MACE-MPA-0 (machine-learned potential) run on In3Al3Sb2As4 (P3m1, trigonal), -2% (11-20) biaxial strain finished: energy difference ΔE with respect to the unstrained lattice = 7.257 meV per atom, mean biaxial stress (tension positive) = -2.067 GPa
DFT-PBEsol run on Al2Se3 (aluminum selenide) (Cc, monoclinic), +2% equibiaxial strain in (001), other strain components zero finished: energy difference ΔE with respect to the unstrained lattice = 3.905 meV per atom, mean biaxial stress (tension positive) = 1.173 GPa
DFT-PBEsol run on K2BaMo2O8 (R-3m, rhombohedral), -2% uniaxial deformation along [1-100] finished: energy difference ΔE with respect to the unstrained lattice = 0.774 meV per atom, tension-positive uniaxial stress = -0.722 GPa
r2SCAN+rVV10 run on SnMo2S5Se (Cm, monoclinic), -1% (001) biaxial strain finished: energy difference ΔE with respect to the unstrained lattice = 1.349 meV per atom, mean biaxial stress (tension positive) = -1.060 GPa